Computed values

When Fe2 Mn1 Pt1 [P-6m2, No. 187] is calculated with MACE-MPA-0 (machine-learned potential), the shear modulus (VRH average) is 50.47 GPa, the aggregate Young's modulus Y (VRH) is 135.2 GPa, the elastic stiffness coefficient c<sub>11</sub> is 245.2 GPa, the elastic stiffness coefficient c<sub>12</sub> is 138.8 GPa, the elastic stiffness coefficient c<sub>13</sub> is 63.49 GPa and the elastic stiffness coefficient c<sub>33</sub> is 247.1 GPa. When Mg3 O4 Zn1 [Cmmm, No. 65] is calculated with SevenNet-l3i5 (machine-learned potential), the shear modulus (VRH average) is 83.33 GPa, the aggregate Young's modulus Y (VRH) is 211.3 GPa, the E − E(R-3m) is -2.87 meV atom⁻¹, the ν<sub>H</sub> is 0.268, the longitudinal wave velocity of the polycrystalline aggregate is 7.832 km/s and the isotropic aggregate V<sub>S</sub> is 4.408 km/s. We ran DFT-PBEsol on CuCaP [P-62m] and found that its shear modulus (VRH average) is 47.74 GPa, its aggregate Young's modulus Y (VRH) is 120.5 GPa, its elastic stiffness coefficient c<sub>11</sub> is 129.5 GPa, its elastic stiffness coefficient c<sub>12</sub> is 55.61 GPa, its elastic stiffness coefficient c<sub>13</sub> is 56.83 GPa and its elastic stiffness coefficient c<sub>33</sub> is 169.1 GPa. When Ge1 O4 Sn1 [Cmmm, No. 65] is calculated with DFT-PBE, the shear modulus (VRH average) is 86.23 GPa and the aggregate Young's modulus Y (VRH) is 221.3 GPa.